tetragonal PbTiO₃(001) thin film (space group P4mm) with iron (001) top and bottom electrodes shorted together, thickness 17 cation planes, PbO on both faces, bcc Fe strained to fit the film, abrupt monodomain, plane 1 at the interface the polarization points away from; r2SCAN+rVV10 (remark: not checked against measurements); mean cation Bader charge in cation plane 13: 1.43 e; mean cation Bader charge in cation plane 14: 2.29 e; mean cation Bader charge in cation plane 15: 1.42 e; mean cation Bader charge in cation plane 16: 2.28 e; mean cation Bader charge in cation plane 17: 0.82 e